Simulation summary

compound, symmetry, system, theory, minimum Ta–Ta nearest-neighbor distance [Å], shortest Ta–Zr distance [Å], shortest Ta–N distance [Å], minimum Zr–Zr nearest-neighbor distance [Å], shortest Zr–N distance [Å], minimum N–N nearest-neighbor distance [Å]
cubic zirconium mononitride, Fm-3m, "random distribution of Ta on the Zr sublattice, 12.0 defects per 100 lattice sites, i.e. 24% of the Zr sublattice", PBEsol, 3.05, 3.08, 2.15, 3.13, 2.22, 2.97